cubic Ca₆ZrO₈ (space group Fm3̄m, no. 225) | r²SCAN, at 300 K with vibrations | V(300 K) from r2SCAN with phonon contributions: 14.68 Å³ per atom
triclinic AgSn₈W₇O₃₂ (space group P1, no. 1) | r²SCAN | ρ_calc: 7.26 g/cm3 | energy relative to competing phases: 138 meV/atom | cohesive energy of the solid: 5.53 eV per atom
orthorhombic GdScO₃ (gadolinium scandium oxide) (space group Pnma, no. 62) | HSE | calculated band gap: 6.2 eV
tetragonal AgHg₂BSe₄ (space group I4̄, no. 82) | QSGW | calculated band gap: 1.0 eV
Sc3MgRu2 (space group P4/mmm) | GGA-PBEsol | formation energy: -0.4 eV per atom
AgMg2InSe4 (space group Cm), S on Se's site | the study of a defect (r²SCAN+rVV10, against HSE06's band edges) | formation energy of the defect with the Fermi level at mid-gap, under growth conditions that favour it: 0.14 eV
Ge2SiSe6 (space group C2/c) | r²SCAN+rVV10 | ρ_calc: 4.42 g/cm3 | energy relative to competing phases: 36 meV/atom | cohesive energy of the solid: 3.57 eV per atom
cubic yttrium sesquioxide (space group Ia3̄, no. 206) | r²SCAN | self-trapped hole level depth: 1.51 eV | self-trapped hole (STH) binding energy: 0.51 eV | O-site self-trapped hole (STH) level above the valence band edge: 1.51 eV